Calculated properties

Within PBE+U, Ni₆SnO₈ in Cc is found to have a maximum local spin moment of 1.730 μB. ordered Mg₀.₇₅Cd₀.₂₅O in Cm (4 GPa) was studied in DFT (LDA), where its electron band mass equals 0.29 m_e. ordered Ga₀.₅Al₀.₅ in P3̄m1 ((0001) biaxial strain, ε = +2.4%) was studied in DFT-PBE (remark: doubtful), where its E_strained − E_unstrained equals 7.190 meV/atom. Mg₂TiGeO₆ in R3 ((0001) biaxial strain, ε = +1.2%) was studied in MACE-MPA-0+D3(BJ) (machine-learned potential), where its mean atomic volume equals 10.3 Å^3/atom. Ge₂Ga₂Te₅ in P3̄m1 ((0001) biaxial strain, ε = +1%) was studied in r2SCAN+rVV10, where its cell parameter a equals 4.130 Å, its lattice parameter c equals 16.61 Å, its density equals 6.245 g/cm3, its mean nearest-neighbour distance equals 2.826 Å, its shortest Te–neighbor distance in the first coordination shell equals 2.728 Å and its longest Te–X distance (X = first-shell neighbor) equals 3.080 Å. ruthenium tetraoxide in C2/c ((100) biaxial strain, ε = -1.5%) was studied in r2SCAN+D3(BJ), where its mean atomic volume equals 14.2 Å^3/atom. SrAl₂HfO₆ in P3̄m1 was studied in DFT (LDA), where its hole effective mass (harmonic mean over directions) equals 1.430 m_e. stannite-type copper zinc tin sulphide ((001) biaxial strain, ε = -0.8%) was studied in CHGNet 0.3.0 (machine-learned potential), where its E_strained − E_unstrained equals 0.281 meV/atom and its mean in-plane stress σ_∥ (positive = tensile) equals -0.235 GPa. ordered Al₀.₅Ga₀.₅N in P4/mmm (-0.5% [110] uniaxial strain) was studied in PBE+D3, where its mean atomic volume equals 9.0 Å^3/atom. ordered Sc₀.₅Ga₀.₅N in R3̄m was studied in DFT-PBE, where its density equals 5.578 g/cm3, its mean nearest-neighbour distance equals 2.187 Å, its cell parameter a equals 3.123 Å, its lattice parameter c equals 30.17 Å and its mean bond length between the Ga site and its 6 nearest neighbours equals 2.172 Å. CuPt-ordered Ga₀.₅Al₀.₅As ((0001) biaxial strain, ε = +2%) was studied in PW91, where its mean atomic volume equals 24.4 Å^3/atom. Within BLYP, bcc elemental iron is found to have a second-order elastic constant C12 of 124.4 GPa, a second-order elastic constant C44 of 68.97 GPa and a maximum local spin moment of 2.209 μB. In experiments on it, the C12 is 141 GPa (α, single crystal), the C44 is 117 GPa (bcc) and the ordered moment is 2.18 μB (for Fe, net of 3d and 4s parts, neutron diffraction). Within rigid-ion Morse (force field), ordered Mg₀.₂₅Zn₀.₇₅O in P4̄3m (+1.5% [001] uniaxial strain) is found to have an E_strained − E_unstrained of 0.363 meV/atom and a uniaxial stress (tension positive) of 0.679 GPa. Within PET-MAD-S 1.6 (machine-learned potential), InGaPAs in R3m (-1.5% biaxial strain in the (0001) plane) (remark: without LO-TO splitting) is found to have a top zone-centre optical mode of 322 1/cm. Within DFT-PBE, zirconium(IV) oxide in Pnma (remark: without LO-TO splitting) is found to have a top zone-centre optical mode of 924 1/cm. As measured, ZrO2 (monoclinic, P21/c) has a highest zone-centre phonon of 757 cm⁻¹ (highest Raman-active mode, Raman spectroscopy). C14 Fe₂W was studied in DFT-PBEsol (remark: doubtful), where its magnetization M equals 0.40 μB/atom.